Computed values

copper (Fm-3m, cubic), Br_i, another low site, Br next to 7 Cu, 1.57 Å from the nearest ideal Cu site / r²SCAN / d_min(Br-Cu) 2.22 angstrom